Computed values

According to HSE06, Ag₂SiTe₄Zn (I4̄) has a formation energy of -0.3 eV per atom.
At the r2SCAN+rVV10 level, Mg₃S₄V (P6̄m2) shows a formation energy of -1.6 eV per atom.
According to r2SCANh, Ca4MgS5 (I4/mmm) has a formation energy of -2.3 eV per atom.
According to HSE06+D3, CuHgISe (Pmma) has a formation energy of -0.3 eV per atom.
According to PBEsol, monoclinic molybdenum(IV) oxide has a formation energy of -2.0 eV per atom. When it is measured, the formation enthalpy is -139.5 kcal/mol (298 K).
At the r2SCAN+rVV10 level, AsSb₂Se (Cm) shows a formation energy of 0.0 eV per atom.
At the r2SCAN+U level, CaO₄V₂ (P2₁) shows a formation energy of -2.8 eV per atom.
According to r2SCAN, B₈MnTi₃ (P6/mmm) has a formation energy of -0.9 eV per atom.
According to r2SCAN, alpha-chromium sesquioxide has a formation energy of -2.4 eV per atom. In the lab, Cr2O3 (R-3c) shows a formation enthalpy of -1130 kJ/mol (298 K).
According to optB86b-vdW, 3R beta-indium sesquiselenide has a formation energy of -0.5 eV per atom. Experimentally, In2Se3 (phase not stated) has a formation enthalpy of -345.6 kJ/mol (298 K).
At the HSE06 level, CuNb₃O₂₀Ti₆ (C2) shows a formation energy of -2.9 eV per atom.
According to r2SCAN, wurtzite lithium bromide has a formation energy of -1.7 eV per atom. When LiBr (NaCl type, Fm-3m) is measured, the formation enthalpy is -83.9 kcal/mol, or -1.82 eV/atom (298 K).